First-principles data

cesium metaarsenite (Cc), gap: G0W0; the Bethe-Salpeter equation (on r2SCAN's bands, from G0W0's gap); calculated excitation energy of the lowest bright exciton (using the G0W0 quasiparticle gap): 4.42 eV
LiCaAuSb (F-43m); DFT (r2SCAN); magnetization M: 0.00 μ_B/atom